DFT results

| compound | space group | method | calculated electronic band gap [eV] |
|---|---|---|---|
| ordered Mg0.5Zn0.5Te | I-42d | hybrid DFT (HSE06) | 2.72 |
| AgNa2TaTe4 | P-42m | hybrid DFT (HSE06) | 2.17 |
| ordered K0.4Na1.6O | I4/m | hybrid DFT (HSE06) | 3.36 |
| BaSO4 | Cmcm | DFT (PBE) | 5.56 |
| CsKRb2S4 | P31m | GW (G0W0@HSE06) | 4.27 |
| AgP2S6V | P2/c | r²SCAN+rVV10 | 0.45 |
| BiMg3N | Pm-3m | hybrid DFT (HSE06) | 1.26 |
| Cl6Na2Re | R-3 | r²SCAN+rVV10 | 1.81 |
| AlO4ScSr | Pnma | DD-r²SCANH with spin-orbit coupling | 7.46 |
| FeH2MnO4 | Cc | r²SCAN+U | 1.22 |
| Sc3OsC4 | Immm | DFT (r2SCAN) | 0.00 |
| GePtSe | Pca21 | DFT (PBE) | 0.30 |